Simulation summary

We ran DFT-r2SCAN on CuAl5 (Pmmm, No. 47) and found that its density of states within about 0.2 eV of the Fermi level is 0.347 states/eV per atom.
When HfZrIn (I4mm) is calculated with DFT-r2SCAN, the resistivity from phonons at 300 K (in the basal plane) is 38.54 μΩ cm, the resistivity from phonons at 300 K (along c) is 64.97 μΩ cm, the electron-phonon coupling constant λ is 0.762 and the electrons' mean free path at 300 K is 2.798 nm.